DFT results

amorphous Ti₀.₆₂(Si,Ge)0.38 contact on Si₀.₅Ge₀.₅ (sample 3) with Sb in place of the plane-1 Si atom at site 1 (adjacent to 3 Ti, 2 Ge and 1 Si); PET-MAD (a learned potential, unrelaxed); dopant segregation energy referenced to the bulk: -1.14 eV
Ru (112̄2) GB with a vacancy at the compressed site; PET-MAD (a learned potential); E_seg per defect: 0.159 eV; grain boundary energy per unit area: 2.17 J m⁻²; grain boundary excess volume: 0.570 angstrom
sulfur dopant replacing germanium at site 6 of atomic plane 3 (coordinated by 1 Ge and 3 Si) at the interface between Si₀.₅Ge₀.₅ and amorphous Ti₀.₅₀(Si,Ge)0.50, wide sample 7; r2SCAN (VASP, relaxed, force limit: 0.01); dopant segregation energy referenced to the bulk: -1.17 eV; electron barrier height shift: -0.202 eV; dopant-induced volume change ΔV: -0.586 Å3
chemisorbed O on 1 ML Mo/Pt(111); r2SCAN (VASP, four layers); O adsorption energy at 1/4 ML coverage: -4.37 eV; oxygen adsorption energy for the coverage step from 1/4 to 1/2 ML: -4.37 eV; E_ads(O) from 1/2 to 1 ML: -4.00 eV; change in surface work function upon adsorption of 1/4 ML: -0.30 eV; perpendicular O–substrate stretch at θ = 1/4 ML: 523 cm-1
Σ = 13 (320) rhodium grain boundary with N in place of the tightly packed Rh atom; DFT (r2SCAN); E_seg per defect: 0.0607 eV; grain boundary energy per unit area: 1.60 J m⁻²; grain boundary excess volume: 0.713 angstrom; specific grain boundary resistance: 0.6611 fΩ m²
oxygen adlayer on a Sc(0001) slab strained by -4%; PET-MAD (a learned potential); O adsorption energy at 1/4 ML coverage: -7.46 eV; oxygen adsorption energy for the coverage step from 1/4 to 1/2 ML: -7.11 eV; E_ads(O) from 1/2 to 1 ML: -7.09 eV; perpendicular O–substrate stretch at θ = 1/4 ML: 420 cm-1
(213̄0) grain boundary in Ru with C at interstitial site 1, in a 2-fold supercell; LDA (SIESTA, unrelaxed, minimal basis); specific grain boundary resistance: 0.4289 fΩ m²
O/Ta(1 ML)/W/Ta(110) system; BEEF-vdW (Quantum ESPRESSO, free layers: 2, layers: 4, spin orbit: False); O adsorption energy at 1/4 ML coverage: -4.92 eV; change in surface work function upon adsorption of 1/4 ML: -0.03 eV
oxygen adlayer on a Pt(111) slab strained by -2%; r2SCAN (VASP, four layers); O adsorption energy at 1/4 ML coverage: -0.961 eV; oxygen adsorption energy for the coverage step from 1/4 to 1/2 ML: -0.495 eV; change in surface work function upon adsorption of 1/4 ML: 0.06 eV; perpendicular O–substrate stretch at θ = 1/4 ML: 504 cm-1
a Σ5(310) grain boundary in Cu with O for its roomy atom and S for its tight atom; PET-MAD (a learned potential); E_seg per defect: -1.11 eV; grain boundary excess volume: 1.37 angstrom
Σ5(310) grain boundary in copper with carbon segregated to interstitial site 1; DFT (r2SCAN); E_seg per defect: -0.61 eV; grain boundary energy per unit area: 0.485 J m⁻²; grain boundary excess volume: 0.407 angstrom; specific grain boundary resistance: 0.6157 fΩ m²
Bi diffusion step at a thick rough interface between Si(001) and SiO₂ (model C, -1.4% strain, O→Si⁴⁺→O pathway around site 14, Si-O-Si 132° and 160°); PET-MAD (a learned potential); formation energy referenced to the atom in crystalline Si: 2.27 eV; activation energy for migration: 0.838 eV
Ge diffusion along the Si³⁺-Si³⁺-O path at the Si(001)/SiO₂ interface (model B, entry 1, Si-Si bond length 2.26 Å, Si-O-Si bond angle 123°); PET-MAD (a learned potential); hop reaction energy (EFS − EIS): -2.43 eV; activation energy for migration: 0 eV
oxygen on a monolayer of Rh on Ag on Rh(111) at +2% strain; PET-MAD (a learned potential); O adsorption energy at 1/4 ML coverage: -3.74 eV; oxygen adsorption energy for the coverage step from 1/4 to 1/2 ML: -2.98 eV; E_ads(O) from 1/2 to 1 ML: -1.79 eV; perpendicular O–substrate stretch at θ = 1/4 ML: 489 cm-1
P for Si in plane 3 (site 1, with 1 Ge and 3 Si as neighbours) at a contact of amorphous Ti0.50(Si,Ge)0.50 on Si0.5Ge0.5, wide sample 10; PET-MAD (a learned potential, unrelaxed); dopant segregation energy referenced to the bulk: -0.285 eV
oxygen adlayer on an Os(0001) slab strained by +5%; PET-MAD (a learned potential); O adsorption energy at 1/4 ML coverage: -3.93 eV; oxygen adsorption energy for the coverage step from 1/4 to 1/2 ML: -3.38 eV; E_ads(O) from 1/2 to 1 ML: -2.75 eV; perpendicular O–substrate stretch at θ = 1/4 ML: 474 cm-1
Si-site C at the junction of amorphous Zr₀.₅₀Si₀.₅₀ with Si (sample no. 3, layer 1, site no. 3, local environment: 2 Zr, 4 Si); r2SCAN (VASP, relaxed); dopant segregation energy referenced to the bulk: 0.0735 eV; electron barrier height shift: 0.155 eV; dopant-induced volume change ΔV: -18.2 Å3
Σ3(112) twin boundary in Mo with N occupying interstitial position 1; LDA (VASP, on a learned potential's structure, grain ang: 15, relaxed ang: 10); E_seg per defect: -1.67 eV; grain boundary energy per unit area: -1.62 J m⁻²
a Σ13(510) grain boundary in Cu with its roomy atom taken out; PET-MAD (a learned potential); E_seg per defect: 0.0653 eV; grain boundary energy per unit area: 1.55 J m⁻²; grain boundary excess volume: 0.622 angstrom
Σ17(410) GB of Cu with S inserted in cavity 1; r2SCAN (our DFT code, relaxing); E_seg per defect: -0.75 eV; grain boundary energy per unit area: 0.549 J m⁻²; grain boundary excess volume: 0.857 angstrom; specific grain boundary resistance: 0.7158 fΩ m²
O hopping along Si²⁺-BH(for O)-Ge(for Si³⁺) at a Si(110)/SiO2 interface, model D (across 31: Si-O-Si 163°); PET-MAD (a learned potential); formation energy referenced to the atom in crystalline Si: -1.78 eV; hop reaction energy (EFS − EIS): 0.570 eV
Ga hopping along Si²⁺-Si²⁺-O at a Si(110)/SiO2 interface, model A (entry 42: Si-Si 2.34 Å, Si-O-Si 145°) at -1.2% strain; PET-MAD (a learned potential); hop reaction energy (EFS − EIS): -0.563 eV; activation energy for migration: 0.585 eV
atom of selenium moving across linkage 21 (Si²⁺-O-Si⁴⁺, bond angle of 150 degrees) at the -1.5%-strained model B interface between Si(001) and SiO₂; PET-MAD (a learned potential); hop reaction energy (EFS − EIS): 0.271 eV; activation energy for migration: 0.64 eV
Se for Si in plane 3 (site 2, with 1 Ge and 3 Si as neighbours) at a contact of amorphous Ti0.50(Si,Ge)0.50 on Si0.5Ge0.5, sample 13; a tunnelling model on HSE06 with spin–orbit coupling; log10 of the specific contact resistivity in Ω·cm²: -9.38
oxygen on a monolayer of Al on Ag on Al(111) at -0.5% strain; BEEF-vdW (VASP, free layers: 2, k points: 12, layers: 4); O adsorption energy at 1/4 ML coverage: -4.22 eV; oxygen adsorption energy for the coverage step from 1/4 to 1/2 ML: -4.63 eV; E_ads(O) from 1/2 to 1 ML: -5.04 eV; change in surface work function upon adsorption of 1/4 ML: 0.05 eV; perpendicular O–substrate stretch at θ = 1/4 ML: 379 cm-1
a-Ti₀.₅₀(Si,Ge)0.50/Si₀.₅Ge₀.₅ contact sample no. 7 with As_Ge at film site no. 3 (1 Ti + 3 Si coordination); a tunnelling model on HSE06 with spin–orbit coupling; log10 of the specific contact resistivity in Ω·cm²: -8.92
H₃Si-SiH₃ bond activation by insertion of AlCl; CCSD(T) at the basis limit; ΔE‡ for insertion: 134.00 kJ/mol; overall reaction energy: -65.06 kJ/mol; singlet-triplet energy difference of the attacking reactant: 290.86 kJ/mol
Σ5(310) tilt GB of Rh; PET-MAD (a learned potential); grain boundary energy per unit area: 1.35 J m⁻²; grain boundary excess volume: 0.329 angstrom
B for Si in plane 5 (site 1, with 4 Si as neighbours) at a contact of amorphous Ti0.50Si0.50 on Si, sample 10; DFT (r2SCAN); dopant-induced volume change ΔV: -11.6 Å3; energy remaining after the dopant is removed: 0.0015 eV; size of the volume change retained after the dopant is taken out: 0.24 Å3
a Σ7(123) grain boundary in W with B in hole 1; r2SCAN (our DFT code, relaxing); E_seg per defect: -3.42 eV; grain boundary energy per unit area: -0.36 J m⁻²; grain boundary excess volume: 0.501 angstrom
O2 on W(110), with oxygen at 1/4 ML; BEEF-vdW (Quantum ESPRESSO, free layers: 2, k points: 12, layers: 4); energy barrier for O₂ dissociation: 0.00 eV; energy change on dissociative chemisorption of O₂: -7.69 eV; initial work function before O₂ adsorbs: 5.05 eV
O₂ on Co(0001) with 1/4 ML O*; the mean of r2SCAN and BEEF-vdW (remark: may be unconverged); initial work function before O₂ adsorbs: 5.73 eV